{"compound": "2H-SiGe(11-20) surface", "system": "H-capped slab of thickness 3.9 Å", "method": "GLLB-SC", "calculated band gap E_g [eV]": 4.64, "expt.": "Si0.5Ge0.5 (alloy, amorphous): optical gap = 1.43 eV (film, hydrogenated a-Si,Ge:H, about 50 at.% Ge, magnetron sputtered, Tauc plot)"}
{"compound": "YCo2Au2As2", "space_group": "Pm, monoclinic", "method": "PET-OMat-S (machine-learned potential)", "atomic volume [Å3/atom]": 17.2}
{"compound": "ScAgCdAl", "space_group": "F-43m, cubic", "method": "DFT-PBEsol", "enthalpy of formation [eV/atom]": -0.25}
{"compound": "GaAl2PAs2", "space_group": "Cm", "system": "neutral P-on-Ga antisite, 36-atom cell", "method": "PBEsol0", "remark": "doubtful", "calculated maximum gap around the Fermi energy [eV]": 1.160}
{"compound": "TiSi3C4", "space_group": "P3m1, trigonal", "method": "DFT-PBE", "lattice parameter along the a axis [Å]": 3.140, "unit cell dimension c [Å]": 10.45}
{"compound": "B33 ZrNi(110) surface", "space_group": "Cmcm, orthorhombic", "system": "slab thickness = 9.4 Å", "method": "MACE-MPA-0 (machine-learned potential)", "surface energy per unit area [J/m2]": 1.87}
{"compound": "LiGaSe2", "space_group": "R3m", "system": "(11-20) surface, 8.1 Å film", "method": "DFT-PBE", "surface energy per unit area [J/m2]": 0.20}
{"compound": "LiAg2(001) surface", "space_group": "P2/m, monoclinic", "system": "slab thickness = 20.7 Å", "method": "PBE+D3", "workfunction [eV]": 3.96}
{"compound": "In2Al5(11-20) surface", "space_group": "R-3m, rhombohedral", "system": "slab thickness = 7.7 Å", "method": "MACE-MPA-0 (machine-learned potential)", "surface energy per unit area [J/m2]": 0.48}
{"compound": "Ta2W2CN3", "space_group": "Cmm2, orthorhombic", "system": "Hf(W) defect, 1 out of 8", "method": "DFT-PBEsol", "DOS within ~0.4 eV of E_F [states/eV per atom]": 0.132}
{"compound": "Hg4Se3S", "space_group": "P-43m, cubic", "method": "revPBE", "highest zone-center phonon frequency of the computed cell [cm-1]": 226.1, "mixing energy relative to HgS and HgSe in the F-43m structure [meV atom⁻¹]": 3.478}
{"compound": "HfSTe", "system": "vanadium incorporated on the hafnium sublattice in a sheet, in-plane strain ε_xx = ε_yy = +2%, 14.3% V", "method": "DFT (LDA)", "remark": "doubtful: the moment doesn't fit the electron count, so bands are partly filled on this k-mesh", "total spin moment m_s of the cell [Bohr magnetons]": 2, "largest single-site spin moment (m_max) [Bohr magnetons]": 2.058}